crystal & symmetry & system & functional & result \\
\hline
Mg$_2$Zn$_2$TeSe$_3$ & Fmm2 & -1.5% (001) biaxial strain & PBE & longest Zn bond length in the first coordination shell 2.644 Å; lattice strain Δd/d$_0$ of the (001) planes 1.781 % \\
Zn2GeSiN4 & Pc & +1% biaxial strain in the (100) plane & PBE & longest Zn bond length in the first coordination shell 2.136 Å; lattice strain Δd/d$_0$ of the (100) planes -0.454 % \\
Cd$_3$Hg$_3$Zn$_2$Se$_8$ & Cmm2 & +0.8% (001) biaxial strain & PBEsol & longest Zn bond length in the first coordination shell 2.465 Å; lattice strain Δd/d$_0$ of the (001) planes -1.168 % \\
ZnSn$_2$GeO$_4$ & Cm & -1.2% (100) biaxial strain & PBE & longest Zn bond length in the first coordination shell 2.059 Å; lattice strain Δd/d$_0$ of the (100) planes 0.241 % \\
ZnTa$_2$O$_6$ & C2/m & pressurized to 5 GPa & PBEsol & longest Zn bond length in the first coordination shell 1.914 Å; relative volume variation -3.745 % \\
SrPtZn & Ima2 & - & PBE & longest Zn bond length in the first coordination shell 2.783 Å \\
CdZn3S4 & Pm & -1.6% biaxial strain in the (100) plane & PBEsol & longest Zn bond length in the first coordination shell 2.337 Å; lattice strain Δd/d$_0$ of the (100) planes 1.142 % \\
Cd2ZnS3 & Imm2 & at 1.5 GPa & PBE & longest Zn bond length in the first coordination shell 2.377 Å; relative volume variation -2.409 % \\